r2SCAN+rVV10 run on amorphous Si₆₄H₂₅C₁₁ (mass density 2.160 g cm⁻³) (remark: a learned potential made the glass; the alloy has partly unmixed; this method failed its lab check; its conductivities tend to be low) finished: Allen-Feldman thermal conductivity at 300 K = 0.620 W/(m K), thermal diffusivity at 300 K = 0.353 mm²/s
r2SCAN+rVV10 run on amorphous Ga₂₇Si₁₉Sb₈Te₄₆ (remark: a learned potential made the glass; this method failed its lab check; its conductivities tend to be low) finished: Allen-Feldman thermal conductivity at 300 K = 0.157 W/(m K), thermal diffusivity at 300 K = 0.124 mm²/s
r2SCAN+rVV10 run on amorphous 36.6Al₂O₃–26La₂O₃–37.4HfO₂ (mol%) (remark: a learned potential made the glass; this method failed its lab check; its conductivities tend to be low) finished: Allen-Feldman thermal conductivity at 300 K = 0.763 W/(m K), thermal diffusivity at 300 K = 0.341 mm²/s
r2SCAN+rVV10 run on amorphous Si₀.₆₈Al₀.₃₂O₀.₄₃₉N₀.₉₃₄ (remark: a learned potential made the glass; this method failed its lab check; its conductivities tend to be low) finished: Allen-Feldman thermal conductivity at 300 K = 1.30 W/(m K), thermal diffusivity at 300 K = 0.619 mm²/s
r2SCAN+rVV10 run on amorphous 43.9In₂O₃–40.3SiO₂–15.8SnO₂ (mol%) (remark: a learned potential made the glass; this method failed its lab check; its conductivities tend to be low) finished: Allen-Feldman thermal conductivity at 300 K = 0.633 W/(m K), thermal diffusivity at 300 K = 0.277 mm²/s
r2SCAN+rVV10 run on amorphous Ge₄₇Se₃₀Te₂₃ (remark: a learned potential made the glass; this method failed its lab check; its conductivities tend to be low) finished: Allen-Feldman thermal conductivity at 300 K = 0.180 W/(m K), thermal diffusivity at 300 K = 0.128 mm²/s
r2SCAN+rVV10 run on amorphous Zr65Ti22Ta13 oxide (remark: a learned potential made the glass; this method failed its lab check; its conductivities tend to be low) finished: Allen-Feldman thermal conductivity at 300 K = 1.02 W/(m K), thermal diffusivity at 300 K = 0.403 mm²/s
r2SCAN+rVV10 run on amorphous 20.5Al₂O₃–37.3GeO₂–36.1SiO₂–6SrO (mol%) (remark: a learned potential made the glass; this method failed its lab check; its conductivities tend to be low) finished: Allen-Feldman thermal conductivity at 300 K = 0.768 W/(m K), thermal diffusivity at 300 K = 0.383 mm²/s
r2SCAN+rVV10 run on amorphous As₅Te₄₉Se₄₆ (remark: a learned potential made the glass; this method failed its lab check; its conductivities tend to be low) finished: Allen-Feldman thermal conductivity at 300 K = 0.138 W/(m K), thermal diffusivity at 300 K = 0.114 mm²/s
r2SCAN+rVV10 run on amorphous 95.8SiO₂–4.2P₂O₅ (mol%) (remark: a learned potential made the glass; this method failed its lab check; its conductivities tend to be low) finished: Allen-Feldman thermal conductivity at 300 K = 0.869 W/(m K), thermal diffusivity at 300 K = 0.537 mm²/s
r2SCAN+rVV10 run on amorphous Sn59Al22W19 oxide (remark: a learned potential made the glass; this method failed its lab check; its conductivities tend to be low) finished: Allen-Feldman thermal conductivity at 300 K = 0.711 W/(m K), thermal diffusivity at 300 K = 0.307 mm²/s
r2SCAN+rVV10 run on amorphous Ti69Bi31 oxide (remark: a learned potential made the glass; this method failed its lab check; its conductivities tend to be low) finished: Allen-Feldman thermal conductivity at 300 K = 0.888 W/(m K), thermal diffusivity at 300 K = 0.363 mm²/s